Relaxed structures from a DFT study of interstitial O near the interface of amorphous HfO2 on amorphous Al2O3

They can include metastable forms and reference structures, such as a clean host or a free molecule. Learned potentials proposed many of the starting structures, and made any amorphous part.

A periodic cell (Al52Hf40O159), relaxed in r2SCAN:
251
Lattice="11 0 0 0 11 0 0 0 23.3476" pbc="T T T"
O 0.817 4.436 0.14
Hf 0.103 6.514 0.238
Hf 1.393 9.524 0.333
Hf 4.818 2.192 0.494
O 9.759 2.974 0.545
O 3.81 5.456 0.51
O 7.165 7.285 0.587
Hf 4.887 9.817 0.573
Hf 8.163 1.782 0.747
O 1.792 7.577 1.12
O 4.521 7.769 1.2
Hf 8.175 8.904 1.155
O 10.064 8.07 1.255
O 7.533 5.003 1.545
O 8.585 10.952 1.504
O 3.152 9.961 1.636
O 1.292 1.772 1.677
Hf 5.409 5.812 1.842
O 6.345 9.693 1.936
O 5.103 3.77 1.959
O 10.293 5.527 2.031
O 4.43 1.159 2.132
Hf 0.137 3.678 2.165
O 0.932 9.819 2.42
O 7.066 1.774 2.609
Hf 3.005 8.129 2.826
Hf 2.504 0.601 2.926
O 1.701 4.4 3.018
Hf 10.79 8.307 3.197
O 8.535 9.057 3.23
Hf 8.508 5.252 3.259
O 3.974 6.421 3.314
Hf 7.434 10.92 3.355
O 9.607 3.447 3.537
O 6.702 6.481 3.452
Hf 5.291 2.676 3.683
O 1.441 7.23 3.727
O 3.504 1.866 4.221
O 9.473 6.926 4.191
O 7.164 4.042 4.343
O 3.431 9.475 4.259
O 8.976 0.615 4.515
O 1.26 0.924 4.482
O 4.501 4.313 4.583
Hf 2.554 5.308 4.551
Hf 7.455 7.968 4.711
O 6.477 9.871 4.847
O 10.814 9.158 5.003
Hf 8.403 2.568 5.082
O 6.443 1.671 5.198
Hf 10.767 0.128 5.492
O 1.904 3.62 5.583
Hf 5.646 5.644 5.628
O 5.586 7.678 5.602
O 7.644 6.216 5.894
Hf 4.622 9.447 5.889
O 1.199 6.092 6.037
O 4.165 0.386 6.148
O 9.925 5.081 6.144
Hf 10.396 7.198 6.138
Hf 2.602 1.734 6.151
O 10.283 2.139 6.218
O 8.599 8.619 6.218
O 3.71 6.063 6.345
O 1.401 0.062 6.859
O 8.041 3.188 6.959
Hf 0.56 4.16 6.984
O 4.313 2.889 7.056
Hf 5.659 1.322 7.196
O 0.838 8.232 7.333
O 9.874 10.653 7.4
O 7.707 0.838 7.548
O 6.16 5.051 7.512
Hf 8.319 5.13 7.526
Hf 7.885 9.855 7.554
O 5.834 10.138 7.631
Hf 2.458 6.992 7.662
O 3.61 8.768 7.662
O 1.556 2.483 7.856
O 9.526 6.913 7.912
Hf 9.401 1.823 8.109
O 1.448 5.343 8.389
Hf 0.606 9.971 8.37
O 10.022 3.831 8.451
O 3.838 0.821 8.696
Hf 4.861 4.047 8.698
O 5.999 2.376 8.966
O 4.079 5.926 9.289
Hf 4.237 9.921 9.337
O 10.962 0.833 9.384
O 8.338 9.253 9.352
Hf 2.184 1.683 9.624
O 8.302 5.479 9.579
O 3.132 3.549 9.699
O 2.099 10.345 9.738
O 2.185 7.345 9.889
Hf 9.397 7.347 9.889
O 10.946 8.704 9.931
O 8.825 2.182 10.021
O 5.75 8.442 9.956
Hf 2.124 5.254 10.279
O 5.792 10.927 10.401
Hf 9.542 4.058 10.534
O 0.743 3.8 10.572
O 5.569 3.979 10.828
Hf 5.584 1.872 10.897
Hf 4.514 7.143 10.864
O 10.498 6.056 11.018
Hf 7.194 9.603 11.05
O 3.618 8.961 11.205
Hf 10.158 0.845 11.307
O 3.689 1.546 11.255
Hf 1.499 8.899 11.346
O 8.329 7.877 11.498
O 1.257 1.449 11.592
O 8.207 0.255 11.77
O 3.165 5.958 11.985
O 6.105 6.488 12.035
O 10.134 2.696 12.131
O 8.213 4.43 12.075
Al 6.478 4.743 12.085
O 10.96 10.114 12.104
Al 0.84 3.179 12.236
Al 2.719 1.207 12.725
O 6.46 2.061 12.714
Al 10.713 6.274 12.783
O 1.088 7.448 12.826
Al 7.451 7.323 12.975
O 6.78 9.082 12.99
O 0.605 4.773 13.118
O 2.112 10.442 13.207
Al 8.1 1.302 13.345
O 2.211 2.901 13.373
O 4.245 0.617 13.61
O 9.032 6.341 13.575
Al 2.702 6.589 13.612
O 9.803 0.709 13.683
O 6.548 4.55 13.877
Al 0.318 10.643 13.873
Al 8.341 4.511 13.987
O 3.526 8.166 13.976
Al 5.61 1.512 14.194
Al 3.572 9.996 14.235
O 8.607 2.777 14.318
O 6.998 0.439 14.543
O 4.347 5.812 14.467
Al 1.502 4.07 14.685
O 6.726 7.281 14.736
Al 6.811 9.67 14.668
O 0.851 1.167 14.896
Al 10.202 2.08 14.924
Al 4.868 7.48 14.997
Al 5.35 4.557 15.148
O 1.933 5.816 15.068
O 10.813 9.593 15.2
O 5.151 9.468 15.289
O 5.211 2.728 15.435
O 10.821 3.767 15.354
O 8.215 9.139 15.609
O 8.417 5.164 15.801
O 3.099 10.824 15.752
Al 8.207 7.253 15.867
Al 2.187 1.328 16.034
O 2.397 3.178 15.991
O 9.983 7.026 16.197
O 9.637 1.161 16.331
Al 10.253 5.148 16.442
Al 9.297 10.365 16.38
Al 0.049 8.408 16.483
O 4.273 7.269 16.66
Al 2.305 6.218 16.804
O 5.854 4.858 16.878
Al 4.335 10.259 16.978
O 1.613 7.869 17.118
Al 5.53 2.321 17.199
Al 7.636 4.636 17.341
O 0.753 5.434 17.348
O 7.26 2.812 17.392
O 5.354 0.637 17.465
O 7.36 7.151 17.465
Al 8.529 1.611 17.591
O 10.355 9.642 17.632
O 8.003 10.938 17.642
O 2.545 1.513 17.736
Al 2.569 3.35 17.781
Al 5.606 7.566 17.772
O 9.604 4.347 17.948
O 3.209 5.133 17.918
O 5.483 9.269 17.971
O 2.931 10.022 18.147
O 4.434 3.119 18.418
Al 4.926 4.93 18.46
Al 2.106 8.605 18.644
Al 6.733 10.307 18.679
O 1.202 3.461 18.959
Al 0.195 4.948 19.019
O 9.172 2.017 19.149
O 7.63 5.12 19.076
Al 2.768 0.446 19.224
O 5.37 6.538 19.151
Al 10.729 10.314 19.236
Al 7.965 7.013 19.269
O 0.917 0.56 19.534
O 9.673 6.989 19.5
O 7.465 8.886 19.544
Al 8.824 3.822 19.597
O 0.72 8.937 19.689
O 3.098 7.838 19.839
O 1.093 6.21 19.938
O 6.716 0.401 20.169
Al 1.066 2.209 20.192
O 2.821 1.908 20.296
O 5.379 4.392 20.265
Al 4.013 3.165 20.412
O 4.004 10.563 20.384
O 9.485 10.701 20.389
Al 8.303 1.234 20.536
O 10.267 4.232 20.544
Al 10.989 7.519 20.456
Al 2.691 6.253 20.714
O 7.84 3.011 20.851
Al 5.765 6.06 20.945
O 7.283 6.991 21.025
Al 4.007 8.83 21.033
O 2.99 4.485 21.084
Al 7.23 8.728 21.279
Al 5.319 0.371 21.381
O 5.107 2.238 21.492
O 4.343 6.903 21.626
Al 6.419 3.501 21.669
O 5.616 9.303 21.833
O 0.509 2.405 21.879
Al 9.591 10.563 22.141
O 0.043 7.998 22.175
O 8.63 1.029 22.28
Al 10.391 3.842 22.355
O 6.416 5.127 22.384
O 1.972 6.298 22.387
O 8.387 9.309 22.483
O 3.114 8.845 22.607
O 9.48 5.482 22.746
O 2.337 0.262 22.796
O 3.783 0.393 22.913
Al 2.581 4.574 22.888
O 0.027 10.772 23.049
O 5.963 0.447 23.165
Al 1.502 1.789 23.235
O 2.969 2.869 23.257
O 6.694 2.864 23.34
Al 7.803 5.76 23.281
Al 3.368 7.114 23.264

A periodic cell (Al52Hf40O159), relaxed in r2SCAN:
251
Lattice="11 0 0 0 11 0 0 0 23.3476" pbc="T T T"
Al 7.792 5.717 0.003
Al 3.347 7.178 0.014
O 0.771 4.545 0.134
Hf 0.05 6.578 0.186
Hf 4.719 2.3 0.424
O 9.703 3.064 0.52
O 3.767 5.478 0.529
Hf 0.983 9.587 0.492
O 2.371 0.155 0.643
O 7.223 7.28 0.619
Hf 8.183 1.858 0.815
O 1.817 7.726 1.089
Hf 8.1 8.979 1.103
Hf 4.551 10.073 1.068
O 10.175 8.378 1.159
O 4.453 7.874 1.33
O 8.627 0.014 1.499
O 7.459 4.972 1.605
O 1.004 1.983 1.718
O 6.364 9.855 1.815
Hf 5.339 5.812 1.883
O 4.438 1.15 1.999
O 5.051 3.761 1.956
O 10.171 5.708 2.004
Hf 0.074 3.818 2.146
O 0.937 9.874 2.549
O 7.073 1.782 2.623
Hf 2.353 0.745 2.811
O 3.5 9.986 2.768
O 1.644 4.434 3.052
Hf 2.89 8.047 3.061
Hf 10.66 8.309 3.208
O 8.463 9.032 3.183
Hf 8.424 5.278 3.338
O 3.892 6.312 3.309
Hf 7.406 10.92 3.402
O 9.554 3.513 3.536
O 6.598 6.476 3.499
O 1.198 7.149 3.649
Hf 5.305 2.658 3.675
O 3.502 1.857 4.146
O 9.419 6.956 4.221
O 7.092 3.975 4.351
O 8.99 0.568 4.499
O 1.266 0.915 4.497
O 4.514 4.268 4.592
Hf 2.587 5.207 4.605
Hf 7.448 7.941 4.748
O 6.349 9.755 4.718
O 3.182 8.491 4.982
O 10.784 9.133 5.029
O 6.473 1.549 5.142
Hf 8.407 2.524 5.062
Hf 10.782 0.102 5.508
O 1.913 3.549 5.58
Hf 5.701 5.565 5.665
O 7.729 6.061 5.778
O 5.74 7.596 5.869
O 1.303 6.083 6.046
Hf 4.612 9.29 6.014
O 4.167 0.272 6.07
Hf 2.628 1.655 6.118
Hf 10.494 7.193 6.137
O 10.283 2.091 6.196
O 10.035 5.094 6.154
O 8.566 8.619 6.233
O 3.796 5.872 6.473
O 1.417 0.023 6.854
O 8.085 3.178 6.915
O 4.346 2.826 6.985
Hf 0.626 4.141 7.017
Hf 5.648 1.241 7.182
O 0.892 8.211 7.354
O 9.896 10.63 7.42
O 7.721 0.824 7.513
O 6.261 5.017 7.542
Hf 8.402 5.11 7.508
Hf 7.91 9.838 7.602
Hf 2.541 6.968 7.662
O 5.868 10.121 7.675
O 1.59 2.442 7.837
O 3.684 8.71 7.837
O 9.552 6.938 7.887
Hf 9.417 1.8 8.095
O 10.055 3.808 8.428
O 1.477 5.35 8.406
Hf 0.635 9.945 8.388
O 3.846 0.797 8.646
Hf 4.862 4.032 8.628
O 5.988 2.356 8.92
O 4.101 5.906 9.291
O 10.984 0.83 9.379
O 8.391 9.257 9.39
Hf 4.269 9.939 9.417
Hf 2.198 1.666 9.616
O 8.362 5.48 9.558
O 3.166 3.523 9.686
O 2.116 10.352 9.759
O 2.224 7.324 9.933
Hf 9.423 7.337 9.89
O 10.982 8.686 9.939
O 8.841 2.182 10.002
O 5.785 8.458 10.001
Hf 2.165 5.244 10.297
O 5.848 10.951 10.404
Hf 9.575 4.051 10.524
O 0.775 3.784 10.551
O 5.606 3.989 10.778
Hf 5.6 1.897 10.876
Hf 4.527 7.143 10.856
O 10.53 6.046 11.011
Hf 7.228 9.608 11.072
O 3.714 1.497 11.237
O 3.64 8.966 11.232
Hf 10.176 0.845 11.303
Hf 1.522 8.897 11.368
O 8.362 7.873 11.505
O 1.277 1.446 11.589
O 8.228 0.274 11.77
O 8.236 4.426 12.043
Al 6.504 4.753 12.045
O 3.205 5.95 12.001
O 6.129 6.495 12.013
O 10.16 2.7 12.121
O 10.967 10.116 12.103
Al 0.869 3.175 12.223
Al 2.737 1.206 12.722
O 6.457 2.074 12.7
Al 10.742 6.27 12.774
O 1.11 7.449 12.832
Al 7.466 7.323 12.974
O 6.805 9.09 12.998
O 0.646 4.774 13.091
O 2.121 10.441 13.193
Al 8.106 1.323 13.332
O 2.248 2.91 13.35
O 4.239 0.631 13.643
O 9.06 6.329 13.554
Al 2.739 6.6 13.622
O 9.812 0.722 13.676
O 6.568 4.587 13.838
Al 0.332 10.661 13.865
Al 8.357 4.53 13.959
O 3.535 8.19 13.984
Al 5.611 1.537 14.196
O 8.619 2.798 14.295
Al 3.565 10.006 14.251
O 7.009 0.468 14.529
O 4.361 5.863 14.471
Al 1.526 4.077 14.668
O 6.742 7.285 14.727
Al 6.823 9.705 14.668
O 0.869 1.191 14.865
Al 10.217 2.106 14.899
Al 4.888 7.526 15.008
Al 5.373 4.606 15.113
O 1.945 5.827 15.063
O 10.82 9.622 15.2
O 10.833 3.793 15.319
O 5.17 9.484 15.298
O 5.203 2.804 15.371
O 8.23 9.159 15.591
O 8.418 5.186 15.77
O 3.044 10.78 15.767
Al 8.21 7.276 15.857
Al 2.188 1.326 16.034
O 2.4 3.183 15.981
O 9.984 7.054 16.182
O 9.658 1.195 16.311
Al 9.327 10.396 16.334
Al 10.245 5.16 16.413
Al 0.051 8.434 16.488
O 4.305 7.346 16.674
Al 2.274 6.239 16.802
O 5.853 4.88 16.856
Al 4.337 10.279 16.989
Al 5.493 2.385 17.138
O 1.615 7.899 17.128
O 5.271 0.717 17.262
O 7.238 2.818 17.324
Al 7.638 4.614 17.292
O 0.73 5.468 17.331
Al 8.513 1.637 17.541
O 7.362 7.175 17.452
O 10.352 9.684 17.624
O 8.012 10.958 17.575
O 2.488 1.541 17.742
Al 2.536 3.381 17.774
Al 5.621 7.62 17.79
O 9.58 4.327 17.891
O 3.205 5.165 17.886
O 5.541 9.335 18.047
O 2.942 10.055 18.183
O 4.42 3.157 18.41
Al 4.922 4.973 18.438
Al 2.102 8.638 18.663
Al 6.918 10.222 18.7
O 1.173 3.53 18.95
Al 0.152 5.04 19.008
O 7.612 5.1 19.022
O 9.128 2.051 19.111
Al 2.712 0.5 19.239
O 5.363 6.576 19.154
Al 8.033 6.938 19.206
Al 10.705 10.36 19.238
O 9.767 6.755 19.361
O 7.769 8.851 19.476
O 0.879 0.61 19.564
Al 8.829 3.838 19.558
O 0.658 8.938 19.658
O 3.125 7.884 19.844
O 1.147 6.235 19.935
O 6.736 0.456 20.042
Al 1.021 2.291 20.203
O 2.773 1.985 20.29
O 5.37 4.442 20.266
Al 3.995 3.212 20.385
Al 10.967 7.485 20.381
O 3.882 10.662 20.446
O 9.466 10.815 20.394
Al 8.266 1.31 20.51
O 10.273 4.219 20.531
Al 2.714 6.324 20.757
O 7.851 3.068 20.851
Al 5.759 6.1 20.959
O 7.323 6.964 20.952
Al 4.083 8.896 20.977
O 3.001 4.54 21.126
Al 5.343 0.312 21.232
Al 7.338 8.699 21.182
O 5.097 2.255 21.424
O 5.755 9.38 21.406
Al 6.402 3.516 21.643
O 4.351 6.975 21.678
O 0.509 2.422 21.919
O 10.77 7.902 22.074
O 2.129 9.311 22.117
Al 9.499 10.685 22.134
O 8.414 1.044 22.3
Al 10.383 3.871 22.343
O 6.405 5.129 22.409
O 1.965 6.401 22.411
O 8.384 9.352 22.454
O 9.44 5.478 22.74
O 3.439 9.027 22.746
Al 2.521 4.587 22.891
O 10.965 0.047 22.976
O 5.181 0.391 23.021
O 2.844 2.817 23.245
Al 1.363 1.587 23.326
O 6.637 2.769 23.312

A periodic cell (Al52Hf40O159, charge +1, net moment 1 μB), relaxed in r2SCAN:
251
Lattice="11 0 0 0 11 0 0 0 23.3476" pbc="T T T"
Al 3.311 7.098 0.097
O 0.784 4.471 0.166
Hf 0.068 6.506 0.271
Hf 1.218 9.458 0.348
Hf 4.701 2.26 0.498
O 3.782 5.391 0.543
O 2.456 0.109 0.553
O 9.673 3.036 0.553
O 7.181 7.227 0.59
Hf 8.146 1.828 0.833
Hf 4.53 9.953 1.045
Hf 8.09 8.909 1.104
O 1.766 7.556 1.183
O 10.072 8.184 1.163
O 4.45 7.767 1.38
O 8.597 10.964 1.451
O 7.476 4.926 1.59
O 1.028 1.906 1.678
O 6.334 9.766 1.837
Hf 5.362 5.771 1.899
O 4.404 1.092 2.042
O 5.061 3.705 1.986
O 10.189 5.585 1.999
Hf 0.091 3.722 2.182
O 0.893 9.832 2.346
O 7.031 1.724 2.61
O 3.446 9.888 2.714
Hf 2.343 0.683 2.782
O 1.653 4.391 3.064
Hf 2.893 7.952 3.125
Hf 10.656 8.337 3.169
O 8.464 9.021 3.181
Hf 8.443 5.23 3.341
O 3.905 6.234 3.357
Hf 7.387 10.866 3.394
O 6.613 6.437 3.482
O 9.555 3.449 3.552
Hf 5.284 2.587 3.705
O 1.157 7.165 3.71
O 3.463 1.808 4.15
O 9.419 6.932 4.176
O 7.093 3.938 4.343
O 1.242 0.835 4.449
O 8.965 0.543 4.49
O 4.516 4.191 4.632
Hf 2.607 5.11 4.642
Hf 7.46 7.902 4.741
O 6.357 9.723 4.735
O 3.191 8.454 5.013
O 10.767 9.145 4.994
Hf 8.391 2.491 5.077
O 6.455 1.523 5.158
Hf 10.756 0.094 5.503
O 1.881 3.478 5.581
Hf 5.713 5.524 5.661
O 7.741 6.022 5.754
O 5.745 7.553 5.855
Hf 4.632 9.255 6.038
O 4.17 0.232 6.066
Hf 2.622 1.603 6.121
O 10.047 5.067 6.131
O 1.326 6.029 6.053
Hf 10.525 7.159 6.094
O 10.272 2.067 6.2
O 8.574 8.582 6.224
O 3.812 5.805 6.503
O 1.408 0.003 6.838
O 8.084 3.16 6.923
O 4.322 2.788 6.988
Hf 0.621 4.112 7.031
Hf 5.637 1.213 7.197
O 0.907 8.19 7.321
O 9.89 10.604 7.417
O 7.715 0.804 7.515
O 6.272 4.995 7.538
Hf 8.416 5.097 7.499
Hf 7.915 9.815 7.583
Hf 2.547 6.939 7.665
O 5.872 10.092 7.68
O 1.585 2.413 7.844
O 9.585 6.909 7.863
O 3.698 8.677 7.853
Hf 9.406 1.785 8.101
O 10.049 3.798 8.427
O 1.484 5.323 8.411
Hf 0.631 9.918 8.368
O 3.849 0.769 8.634
Hf 4.841 4.027 8.605
O 5.976 2.358 8.913
O 4.097 5.895 9.296
O 10.97 0.808 9.372
O 8.379 9.234 9.376
Hf 4.274 9.92 9.425
O 8.357 5.478 9.548
Hf 2.206 1.64 9.607
O 3.162 3.505 9.697
O 2.111 10.336 9.745
O 2.203 7.308 9.923
Hf 9.408 7.329 9.87
O 10.972 8.68 9.922
O 8.832 2.183 10.005
O 5.787 8.452 10.014
Hf 2.164 5.234 10.302
O 5.857 10.95 10.394
Hf 9.563 4.056 10.526
O 0.747 3.805 10.556
O 5.604 3.99 10.781
Hf 5.606 1.9 10.865
Hf 4.535 7.127 10.857
O 10.504 6.057 11.015
Hf 7.234 9.607 11.069
O 3.726 1.465 11.228
O 3.63 8.946 11.228
Hf 10.175 0.841 11.29
Hf 1.514 8.889 11.338
O 8.36 7.873 11.506
O 1.276 1.454 11.572
O 8.232 0.272 11.772
O 3.199 5.968 12.011
O 6.126 6.492 12.028
O 10.15 2.689 12.128
O 8.236 4.44 12.057
Al 6.5 4.749 12.052
O 10.973 10.12 12.098
Al 0.855 3.179 12.214
Al 2.734 1.224 12.703
O 6.467 2.088 12.694
Al 10.724 6.294 12.768
O 1.101 7.467 12.824
Al 7.459 7.333 12.977
O 6.796 9.097 13.002
O 0.62 4.79 13.09
O 2.127 10.467 13.209
Al 8.114 1.334 13.328
O 2.255 2.946 13.311
O 9.05 6.349 13.578
Al 2.725 6.657 13.609
O 4.219 0.682 13.678
O 9.796 0.712 13.7
O 6.562 4.595 13.854
Al 0.333 10.671 13.851
Al 8.353 4.546 13.967
O 3.534 8.227 14.004
Al 5.621 1.567 14.187
O 8.626 2.815 14.302
Al 3.563 10.04 14.273
O 7.006 0.488 14.533
O 4.351 5.891 14.494
Al 1.523 4.154 14.624
O 6.733 7.3 14.748
Al 6.818 9.725 14.664
O 0.873 1.24 14.802
Al 10.22 2.127 14.894
Al 4.885 7.553 15.018
Al 5.356 4.622 15.116
O 1.923 5.913 15.052
O 10.846 9.652 15.222
O 10.854 3.818 15.344
O 5.17 9.518 15.324
O 5.217 2.813 15.389
O 8.227 9.177 15.586
O 8.43 5.2 15.798
O 3.05 10.823 15.803
Al 2.227 1.423 15.894
O 2.471 3.285 15.885
Al 8.211 7.302 15.861
O 9.982 7.088 16.207
O 9.668 1.211 16.313
Al 9.337 10.411 16.307
Al 10.264 5.197 16.412
Al 0.068 8.458 16.511
O 4.279 7.373 16.69
Al 2.327 6.348 16.78
O 5.838 4.895 16.874
Al 4.339 10.34 17.026
Al 5.505 2.418 17.148
O 1.648 7.995 17.204
O 5.297 0.751 17.342
O 7.251 2.862 17.341
Al 7.619 4.669 17.308
O 0.758 5.572 17.31
Al 8.502 1.646 17.527
O 7.359 7.171 17.474
O 2.367 1.658 17.6
O 10.303 9.667 17.629
O 8.009 10.97 17.58
Al 2.514 3.488 17.681
Al 5.61 7.625 17.813
O 3.207 5.224 17.858
O 9.649 4.406 17.951
O 5.508 9.345 18.071
O 2.96 10.182 18.307
O 4.363 3.172 18.389
Al 4.891 4.983 18.438
Al 6.899 10.238 18.692
Al 2.134 8.722 18.755
O 1.216 3.645 18.903
Al 2.314 0.666 19.022
Al 0.164 5.144 18.97
O 9.096 2.05 19.106
O 7.647 5.121 19.053
O 5.321 6.573 19.174
Al 8.062 6.964 19.231
Al 10.593 10.399 19.211
O 0.575 0.844 19.363
O 9.794 6.81 19.506
O 7.741 8.862 19.478
Al 8.842 3.825 19.564
O 0.658 9.063 19.7
O 1.151 6.282 19.965
O 3.075 7.945 20.006
O 6.74 0.417 20.093
O 2.619 2.042 20.168
Al 0.744 2.496 20.174
O 5.372 4.397 20.247
Al 3.976 3.179 20.338
O 9.428 10.787 20.44
Al 8.286 1.288 20.535
O 10.374 4.034 20.526
Al 0.04 7.581 20.472
Al 2.712 6.281 20.791
O 3.901 10.53 20.768
O 2.585 10.989 20.843
O 7.86 3.051 20.864
O 7.316 6.97 20.949
Al 5.794 6.048 20.953
O 3.003 4.498 21.111
Al 7.349 8.698 21.192
Al 4.106 8.689 21.265
Al 5.459 0.309 21.367
O 5.053 2.173 21.366
O 5.751 9.358 21.489
Al 6.38 3.46 21.629
O 4.39 6.905 21.729
O 0.488 2.36 21.952
O 0.11 8.055 22.186
Al 9.542 10.652 22.192
O 8.449 1.02 22.322
Al 10.395 3.813 22.411
O 6.449 5.076 22.371
O 1.981 6.31 22.438
O 8.432 9.292 22.451
O 9.476 5.475 22.693
O 3.195 8.9 22.835
Al 2.531 4.517 22.9
O 0.095 10.925 22.924
O 5.267 0.362 23.112
O 2.858 2.748 23.207
Al 1.379 1.49 23.285
O 6.597 2.711 23.279
Al 7.809 5.677 23.341
